Calculated properties

compound, case, method, remark, result
non-crystalline Al2O3 layer over a non-crystalline In3GaZn2O8 underlayer, "O vacancy with added 2 H (charge +2; 6.0 Å into the amorphous In3GaZn2O8 from the interface; nearest its centre are In at 1.7 Å, O at 1.7 Å and In at 1.9 Å) in a stack", PBEsol on HSE06 geometries, atoms' shifts narrowly missed their lab check; one small model of the interface; includes a wider rearrangement of the stack; the passivant doesn't stay bonded at the defect, initial-state In 3d binding-energy shift caused by the defect (one atom 1.7 Å from the defect's centre) 0.78 eV; initial-state O 1s binding-energy shift caused by the defect (one atom 1.7 Å from the defect's centre) 0.64 eV; initial-state In 3d binding-energy shift caused by the defect (one atom 1.9 Å from the defect's centre) 0.57 eV; initial-state O 1s binding-energy shift caused by the defect (one atom 2.5 Å from the defect's centre) 0.59 eV; initial-state In 3d binding-energy shift caused by the defect (one atom 2.9 Å from the defect's centre) 0.85 eV; initial-state O 1s binding-energy shift caused by the defect (one atom 2.9 Å from the defect's centre) 2.22 eV
amorphous HfO2 on amorphous In2O3, "O vacancy with added NH (charge 0; 1.0 Å into the amorphous In2O3 from the interface; nearest its centre are H at 0.5 Å, N at 0.5 Å and In at 2.3 Å) in a stack", PBEsol on HSE06 geometries, atoms' shifts narrowly missed their lab check; one small model of the interface, initial-state In 3d binding-energy shift caused by the defect (one atom 3.4 Å from the defect's centre) 0.02 eV; initial-state O 1s binding-energy shift caused by the defect (one atom 3.4 Å from the defect's centre) -0.12 eV; initial-state O 1s binding-energy shift caused by the defect (mean over 2 atoms 3.5 Å from the defect's centre) -0.03 eV; initial-state In 3d binding-energy shift caused by the defect (one atom 3.6 Å from the defect's centre) 0.05 eV; initial-state O 1s binding-energy shift caused by the defect (one atom 3.6 Å from the defect's centre) 0.01 eV; initial-state In 3d binding-energy shift caused by the defect (mean over 2 atoms 3.8 Å from the defect's centre) 0.01 eV